Q: What does PBEsol give for tetragonal ordered Cs0.5K0.5SnCl3 in P4/mmm, No. 123 (at the lattice parameters of CsRbSn2Cl6)?
A: The electron effective mass is 0.14 m_e.

Q: What does PBE give for rhombohedral KScPBr in R3m, No. 160 (remark: without LO-TO splitting)?
A: The highest phonon wavenumber at q = 0 (without LO–TO splitting) is 295 1/cm.

Q: What does PET-OMat-S (machine-learned potential) give for trigonal Y2InN3 in P-3m1, No. 164 (at p = 10 GPa)?
A: The mean atomic volume is 13.3 Å^3/atom.

Task: estimate the PBEsol result for Ge2SnO4 in Pbam.
Answer: theoretical min. direct gap 1.920 eV

Q: What does PET-OMAD-S (machine-learned potential) give for orthorhombic PtAlPb in Imma, No. 74?
A: The formation energy from the elements is -0.32 eV/atom.

Q: What does MS2 give for trigonal HfTiVN3 in P3m1, No. 156?
A: The density of states within about 0.2 eV of the Fermi energy is 0.483 states/eV per atom.

Q: What does PBE give for tetragonal Hf2PtNiGe2 in P-4m2, No. 115 (+1% (001) biaxial strain)?
A: The mean atomic volume is 18.4 Å^3/atom.

Q: What does r²SCAN give for orthorhombic Ti2ZrVSi4 in Pmmm, No. 47?
A: The D_calc is 4.875 g/cm3, the mean distance to the closest neighbouring atom is 2.581 Å, the unit-cell edge length a is 3.609 Å, the b-axis length is 4.356 Å, the lattice constant c is 7.588 Å and the average distance from the Zr site to its 12 nearest neighbors is 2.828 Å.